DFT results

SiHF₃ on the mixed nickel/silicon-terminated NiSi (111) surface was studied in detailed balance with unit sticking on r2SCAN+rVV10//rev-vdW-DF2 (remark: the same calculation in rev-vdW-DF2 missed its lab check on binding energies), where its log10 k_des (s⁻¹) at 200 °C equals 12.6, its log10 k_des (s⁻¹) at 300 °C equals 13.0 and its log10 k_des (s⁻¹) at 400 °C equals 13.1. N interstitial at the asymmetric 70° (10 6̄ 4̄ 1)/(8 6̄ 2̄ 9̄) grain boundary in hcp Ru (MLFF-screened site, rank 42 out of 130 counting from the most stable, areal solute concentration 0.99 atoms/nm²) was studied in r2SCAN (remark: not checked against measurements), where its segregation energy, E_seg = E(segregated) − E(most stable site in bulk Ru) equals -1.17 eV. A Si dangling bond (backed by three Si, a centre of the Pb family) near the interface of SiO₂ on Si₀.₇₅Ge₀.₂₅(110) with the in-plane lattice parameter of the Si₀.₇₅Ge₀.₂₅ fixed to that of Si (0.9 Å into the Si0.75Ge0.25 from interface 1, total charge 0, reaction: Si• + HF → Si-F + H) was studied in HISS (remark: one path at one site in one model; the released atom ends up bonded, not free; not checked against measurements), where its initial-state energy relative to the isolated neutral dangling bond and gas-phase HF equals 0.10 eV, its transition-state energy relative to the isolated neutral dangling bond and gas-phase HF equals 1.29 eV, its final-state energy on the reaction path, measured from the unreacted neutral dangling bond and isolated HF equals 0.04 eV and its ΔE of reaction, isolated reactants to isolated products equals 0.23 eV. a pair of neutral O and Hf atoms in vacuum (for the lowest-energy unrestricted determinant found) was studied in scalar-relativistic LDA (remark: unlike r2SCAN's), where its net number of unpaired electrons at 0.4 Å equals 0.00, its net number of unpaired electrons at 0.6 Å equals 2, its net number of unpaired electrons at 0.7 Å equals 2, its net number of unpaired electrons at 0.8 Å equals 2 and its net number of unpaired electrons at 1 Å equals 0.00. A Zn atom (bonded to 4 O; 2.39 Å from the defect) at an O vacancy (charge 0; the missing O was bonded to 1 In, 1 Ga and 2 Zn; nearest metals Zn at 1.7 Å, In at 1.7 Å, Ga at 2.0 Å, Zn at 2.4 Å and Zn at 3.5 Å) in a-InGaZnO (In:Ga:Zn = 2:1:3) was studied in r2SCAN (remark: such values missed their lab check; a learned potential made the glass; it may ionize in a larger cell; includes a lasting rearrangement of the glass; the sign means little, as η is near 1), where its ⁶⁷Zn quadrupolar coupling constant C_Q equals -16.5 MHz and its η (EFG) equals 0.97. Within HSE06 + one-dimensional multiphonon theory, titanium at the silicon position complexed with a carbon monovacancy in 4H-silicon carbide (P6₃mc, no. 186) (on a hexagonal C lattice site and a quasi-cubic Si lattice site, total spin moment 1 μB in the +1 charge state and 0 μB in the 0 charge state) (remark: the spin is unsure; from an extrapolated curve; other routes probably dominate; such values missed their lab check badly, and real capture can be far faster) is found to have an electron-capture cross section of the +1 charge state at room temperature, direct multiphonon process of 1.4e-20 cm², an electron-capture cross section of the +1 charge state at 150 K, direct multiphonon process of 7.7e-21 cm², an electron-capture cross section of the +1 charge state at 450 K, direct multiphonon process of 4.5e-20 cm², a Cn (300 K, direct multiphonon capture, defect charge q = +1 before capture) of 2.8e-13 cm³/s and a thermal activation energy of σn near 300 K, electron capture at q = +1 of 0.05 eV. Within PBEsol, rutile TiO2 with 1 Zr for Ti in 8 formula units ((001) film at +2% biaxial strain, space group P1, the ideal rutile cell's axes a ≤ b) (remark: the same calculation in r2SCAN+rVV10 missed its lab check; functionals disagree on how polar it is; the cell is polar, so this may be a frozen ferroelectric's response; r2SCAN+rVV10 missed a lab check of how strain shifts anatase's soft mode; undoped rutile TiO2 comes out much too soft) is found to have a frequency of the a-polarised soft phonon of 59 1/cm, a frequency of the b-polarised soft phonon of 43 1/cm, a soft-mode wavenumber along c of 88 1/cm, a soft-mode fraction of the ionic dielectric constant along a of 0.18, a fractional soft-mode contribution to ε_ion along b of 0.46 and a fractional soft-mode contribution to ε_ion along c of 0.46. gaseous Nb(OH)2⁻ (triplet, anion of: dihydroxoniobium) was studied in r2SCAN-D4//ωB97X-D3(BJ) (remark: the singlet is spin-contaminated, so the true gap is probably about twice this), where its S–T gap E_singlet − E_triplet (without ZPVE) equals 0.10 eV. A Cl atom (bonded to Mo, and to Ta of the surface; one of 2 alike) of intact adsorbed MoO2Cl2 on bare, distorted (100) surface of cubic TaN (θ = 0.65 nm⁻²) was studied in r2SCAN ΔSCF on r2SCAN+rVV10 geometries (remark: not checked against measurements; the thin slab distorts; the surface is metastable, as it has a lower form; the slab is probably too thin, so it may be 0.4 eV off), where its BE(Cl 2p3/2) + Φ(adsorbate-free surface) − BE(Cl 2p3/2, Cl bonded to Mo in MoO₂Cl₂ gas) equals -4.04 eV, its initial-state part of BE(Cl 2p3/2) + Φ(adsorbate-free surface) − BE(2p3/2 of Mo-bonded Cl in MoO₂Cl₂ gas) equals -1.84 eV and its final-state effect on the Cl 2p3/2 core-electron binding energy shift from Cl bonded to Mo in gaseous MoO₂Cl₂, with energy scales aligned by adding the adsorbate-free surface's work function equals -2.20 eV. Within r2SCAN, titanium at the silicon position complexed with an interstitial hydrogen atom in β-silicon nitride (charge -1, atom: N with 2 Si at 1.65 to 1.69 Å and 1 Ti at 1.91 Å, 1.9 Å from the defect) is found to have a ground-state partial charge on nitrogen from Bader analysis of -2.08 e and a Δq_Bader(N) relative to the pristine bulk of 0.23 e. A Si atom (bonded to 3 Cl and Si, and to O of the surface) of intact adsorbed Si2Cl6 on clean a-InGaZnO₄ slab (θ = 0.86 nm⁻²) was studied in PBEsol ΔSCF on r2SCAN+rVV10 geometries (remark: not checked against measurements; one small patch, and a learned potential made the glass; at best metastable, as a reacted form is lower), where its Si 2p3/2 CLS vs. the Si site with 3 Cl and one Si as bonded neighbors in gas-phase Si₂Cl₆ equals -0.65 eV. Within LAK on r2SCAN geometries, an In atom (bonded to 5 O at 2.03 to 2.34 Å) in a-InGaZnO (In:Ga:Zn = 2:2:1) (quenched, defect-free, sample ID 2) (remark: such values missed their lab check, which had only other elements; a learned potential made the glass) is found to have a ¹¹⁵In quadrupole coupling C_Q (eQV_zz/h) of -191 MHz.